DFT results

compound	space group	case	functional	remark	result
Zn₃S₂Se	Cm, #8	chlorine at the selenium position (site 2 of 2), 1 in every 6 substituted	PW91	doubtful: it includes the strain energy of another functional's geometry	substitution energy 1.2 eV
GaS	-	neutral vacant gallium site in a sheet, 36-atom supercell	HSE06	doubtful	ionization energy 6.6 eV
Zn4TeSe3	P-43m	-	PET-MAD-S 1.6 (machine-learned potential)	-	energy of formation -0.8 eV/atom
Fe₂Co	Fmmm, #69	(010) facet, film 4.0 angstroms in thickness	PBEsol	-	work function 4.9 eV
α-SnO	P4/nmm	Sb substituting for Sn, under +0.5% of biaxial strain in the (001) plane, 12.5% Sb	LDA	-	density of states within about 0.4 eV of the Fermi level 0.124 states/eV per atom
WMoS4	Pmma	sheet, 4 layers	PET-MAD-S 1.6+D3(BJ) (machine-learned potential)	-	cleavage energy 0.5 J/m2
Zr	Fm3̄m, #225	(001) facet, film 4.5 angstroms in thickness	PBE	-	mean distance to the nearest neighbour 3.023 Å; distance between the film's outermost nuclei 2.003 Å; shortest distance between two atoms 3.023 Å
InAlAs₂	P1, #1	neutral vacant indium site (site 2 of 3), pure-element reservoirs, 24-atom supercell	LDA	doubtful: it includes the strain energy of another functional's geometry	defect formation energy 3.5 eV
MgZn3O4	I222	under -1.5% of biaxial strain in the (100) plane	PBE	-	lattice constant a 4.545 Å; lattice constant b 4.713 Å; lattice constant c 9.087 Å
TiSiO4	P21	(001) surface, 4.8 Å film	PBEsol	-	calculated smallest direct gap 1.054 eV
CoFe	R3̄m, #166	(101̄0) facet, film 4.3 angstroms in thickness	PBEsol	-	surface energy 2.8 J/m2
ZrTiO₄	P2/c, #13	(010) facet, film 11.0 angstroms in thickness	PBEsol	-	ionization energy 5.8 eV